We ran PBE on C substituting for N (site 4 of 4) in alpha-Si3N4 (P31c, no. 159) (1 in every 16 substituted) and found that its unit cell dimension a is 7.847 angstrom, its c-axis length is 5.665 angstrom, its average nearest-neighbor distance at the 3-coordinate dopant site is 1.820 angstrom and its relative change in volume per atom is 1.054 %. When Ti5C2N3 (C2/m, no. 12) is calculated with PBE, the formation energy is -1.44 eV/atom. When As substituting for Se (site 3 of 3) in WMoSSe3 (P3m1, no. 156) (1-in-12 doping, with -2% equibiaxial strain parallel to (0001)) is calculated with r2SCAN+rVV10 (remark: doubtful: it includes the strain energy of another functional's geometry), the ΔE_sub is 1.68 eV. When a thin (100)-oriented layer of LaGaAl (thickness ≈ 13 Å, indices referred to the ordered cell, In substituted for the outermost Al) is calculated with vdW-DF-C09, the density of electronic states g(E) within roughly 0.2 eV on either side of the Fermi level is 0.941 states/eV per atom. When the (0001) surface plane of alpha-Ga2O3 (R-3c, no. 167) (13.4-Å-thick slab) is calculated with HSE06@PBE, the valence band maximum below the vacuum level is 8.23 eV. When Ga4TeSe3 (P3m1) is calculated with HSEsol, the calculated maximum gap around the Fermi energy is 1.114 eV and the calculated highest occupied to lowest unoccupied eigenvalue gap is 1.114 eV. When a neutral Mo monovacancy in α-MoTe2 (Mo-rich environment, 24 atoms per supercell) is calculated with PBE (remark: doubtful: it includes the strain energy of another functional's geometry), the E_f is 2.88 eV. We ran PBE on Se substituting for Cl in monoclinic KO3Cl (P21/m) (1 in 8) and found that its net spin magnetization integrated over the cell is 1 μ_B and its highest spin magnetic moment among all atomic sites is 0.251 μ_B. We ran PBEsol on a thin (0001)-oriented layer of Ti (thickness of about 9 Å, with substitution of the outermost Ti by Nb) and found that its average distance from each atom to its closest neighbor is 2.877 angstrom, its geometric thickness (center to center of the outermost atoms) is 7.058 angstrom and its substituent–host nearest-neighbor distance in the film is 2.905 angstrom. We ran HSE06 on Fe substituting for Mo in MoPtTe4 (P-6m2, no. 187) (1 in every 4 substituted) and found that its net spin magnetization integrated over the cell is 2.923 μ_B and its highest spin magnetic moment among all atomic sites is 3.414 μ_B. We ran revPBE on the (111) surface plane of Cu2O (Pn-3m, no. 224) (9.8-Å-thick slab) (remark: doubtful: it includes the strain energy of another functional's geometry) and found that its surface energy γ is 0.50 J m⁻². When RbKLa2Mg4O8 (I4/mmm) is calculated with MACE-MPA-0 (machine-learned potential), the V/N is 15.9 Å3/atom. When the (100) surface of Nb2CrMnP2 (Pmn21) (7.0 Å film) is calculated with AM05, the calculated energy gap is 0.00 eV. When MnP-type PdGe is calculated with AM05, the density of electronic states g(E) within roughly 0.2 eV on either side of the Fermi level is 0.238 states/eV per atom. When Hf3SnC4 (P-43m) is calculated with GLLB-SC, the CBM effective mass is 0.33 m₀. We ran PBEsol on Ta5VN6 (P-6, no. 174) and found that its V/N is 10.9 Å3/atom.